Simulation summary

## AgCuCoSn (Pmmm, no. 47), [010]–[100] shear strain: +3%
HSE results
remark: without LO-TO splitting
highest phonon wavenumber at q = 0 (without LO–TO splitting): 219 cm⁻¹